Sr3InO (Pm-3m), neutral Sr vacancy, 40-atom cell / PBEsol / D(E) averaged from about 0.4 eV below to about 0.4 eV above EF 0.701 states/eV per atom
SnSTe (R3m), Hf substituting for Sn (3-fold site), 1 in 8 / AM05 / D(E) averaged from about 0.4 eV below to about 0.4 eV above EF 0.348 states/eV per atom
LaCuO3 (R-3c), arsenic dopant on a copper site (AsCu), 12.5% As-doped / MS-PBEl / D(E) averaged from about 0.4 eV below to about 0.4 eV above EF 0.257 states/eV per atom
Ta2NbV3N6 (P-6), neutral vacant nitrogen site (Va_N), supercell of 36 atoms / PBEsol / D(E) averaged from about 0.4 eV below to about 0.4 eV above EF 0.352 states/eV per atom
Cd5HgO6 (C2/m), gold dopant on a cadmium site (AuCd) (site 2 of 3), 1-in-15 replacement / HSE06 / D(E) averaged from about 0.4 eV below to about 0.4 eV above EF 0.057 states/eV per atom
damiaoite (PtIn2), antimony dopant on a platinum site (SbPt), 1-in-8 replacement / r2SCAN / D(E) averaged from about 0.4 eV below to about 0.4 eV above EF 0.320 states/eV per atom
Hf10Ga6N (P-31m) / HSE06 / D(E) averaged from about 0.4 eV below to about 0.4 eV above EF 0.512 states/eV per atom
MgSc3Pd12 (P4/mmm), neutral vacant palladium site (VPd) (site 5 of 5), supercell of 32 atoms / r2SCAN / D(E) averaged from about 0.4 eV below to about 0.4 eV above EF 0.652 states/eV per atom
Rh5NiS8 (I-4m2), neutral S vacancy (next to 4 Rh), 28-atom cell / r2SCAN / D(E) averaged from about 0.4 eV below to about 0.4 eV above EF 0.591 states/eV per atom
VMo2 (I4/mmm), neutral Mo vacancy, 27-atom cell / BEEF-vdW / D(E) averaged from about 0.4 eV below to about 0.4 eV above EF 0.792 states/eV per atom
TiCoNiCu (Pmmm), platinum dopant on a nickel site (PtNi), 1-in-8 replacement / BEEF-vdW / D(E) averaged from about 0.4 eV below to about 0.4 eV above EF 0.455 states/eV per atom
Pt2In3 (P-3m1), iron dopant on an indium site (FeIn) (6-fold site), 16.7% Fe-doped / r2SCAN / D(E) averaged from about 0.4 eV below to about 0.4 eV above EF 0.376 states/eV per atom / spin polarization near EF -31.26 % / net magnetic moment of the simulation cell (spin only) 3.7 μB / highest spin moment of any atom 3.490 μB
Zr5NbC5 (C2/m) / HSE03 / D(E) averaged from about 0.4 eV below to about 0.4 eV above EF 0.276 states/eV per atom
Pt5S2Se6Te2 (Cm), neutral Pt vacancy (next to 4 Se and 2 Te), 30-atom cell / r2SCAN+D3(BJ) / D(E) averaged from about 0.4 eV below to about 0.4 eV above EF 0.296 states/eV per atom
NiZn2Al6 (P31m), neutral nickel-on-aluminum antisite (NiAl) (4-fold site), supercell of 27 atoms / LDA / D(E) averaged from about 0.4 eV below to about 0.4 eV above EF 0.376 states/eV per atom
Ca2Rh4InGa3 (C222) / r2SCAN / D(E) averaged from about 0.4 eV below to about 0.4 eV above EF 0.386 states/eV per atom
Hf3Ta2NbC6 (P3m1), scandium dopant on a hafnium site (ScHf) (site 2 of 3), 1-in-9 replacement / LDA / D(E) averaged from about 0.4 eV below to about 0.4 eV above EF 0.260 states/eV per atom
Sc4Ga2CN (P-3m1), neutral nitrogen-on-scandium antisite (NSc) (next to 3 C), supercell of 32 atoms / HSE06 / D(E) averaged from about 0.4 eV below to about 0.4 eV above EF 0.335 states/eV per atom
ZrVCu2Ga4 (P4mm) / WC / D(E) averaged from about 0.4 eV below to about 0.4 eV above EF 0.567 states/eV per atom
palladium monotelluride (R3m), bismuth dopant on a tellurium site (BiTe), 16.7% Bi-doped / rev-vdW-DF2 / D(E) averaged from about 0.4 eV below to about 0.4 eV above EF 0.405 states/eV per atom
Mo10Si5P (C2), neutral vacant silicon site (VSi) (next to 8 Mo and 2 P), supercell of 32 atoms / PBEsol / D(E) averaged from about 0.4 eV below to about 0.4 eV above EF 0.684 states/eV per atom
La2Ag2O5 (C2/m), zinc dopant on a silver site (ZnAg), 1-in-8 replacement / PBEsol / D(E) averaged from about 0.4 eV below to about 0.4 eV above EF 0.192 states/eV per atom
tricopper silicide (C2/m) / LDA / D(E) averaged from about 0.4 eV below to about 0.4 eV above EF 0.305 states/eV per atom
Zr5AlPb2 (C2/c), Ge substituting for Al, 1 in 4 / HSE06 / D(E) averaged from about 0.4 eV below to about 0.4 eV above EF 0.672 states/eV per atom
Pd3Ni (I4/mmm), platinum dopant on a nickel site (PtNi), 1-in-8 replacement / r2SCAN (remark: doubtful: the cells may be in different spin or electronic states, so their differences needn't come from the stated change) / D(E) averaged from about 0.4 eV below to about 0.4 eV above EF 1.131 states/eV per atom / spin polarization near EF -47.86 % / net magnetic moment of the simulation cell (spin only) 14.42 μB / highest spin moment of any atom 1.191 μB
InB3P4 (P-4m2), selenium dopant on a phosphorus site (SeP) (next to 4 B), 6.25% Se-doped / r2SCAN / D(E) averaged from about 0.4 eV below to about 0.4 eV above EF 0.139 states/eV per atom
Ag3SnSb (P21/m) / r2SCAN / D(E) averaged from about 0.4 eV below to about 0.4 eV above EF 0.357 states/eV per atom
TiCuAl (I4mm), silver dopant on a copper site (AgCu), 1-in-9 replacement / HSE06 / D(E) averaged from about 0.4 eV below to about 0.4 eV above EF 0.457 states/eV per atom
Mg2LaAs2 (P-3m1), potassium dopant on a lanthanum site (KLa), 1-in-9 replacement / MS2 / D(E) averaged from about 0.4 eV below to about 0.4 eV above EF 0.302 states/eV per atom
L12 Au3Cu / vdW-DF3-opt1 / D(E) averaged from about 0.4 eV below to about 0.4 eV above EF 0.292 states/eV per atom
Zn12In (I4/mmm) / PBEsol / D(E) averaged from about 0.4 eV below to about 0.4 eV above EF 0.301 states/eV per atom
AgAl4 (I4/mmm) / PBEsol (remark: doubtful) / D(E) averaged from about 0.4 eV below to about 0.4 eV above EF 0.341 states/eV per atom